Simulation summary

LAK on r²SCAN geometries gives an O atom (bonded to 2 In and 1 Zn; 3.86 Å from the defect) at interstitial H (charge -1; as H on metal; nearest metals In at 1.8 Å, In at 1.9 Å, Zn at 2.8 Å, Zn at 3.0 Å and Zn at 3.3 Å) in low-density a-InGaZnO4 model with ρ = 5.24 g·cm⁻³ (remark: such values missed their lab check; a learned potential made the glass; usually not the lowest form at this charge; includes a lasting rearrangement of the glass) a ¹⁷O QCC (C_Q) of 4.55 MHz.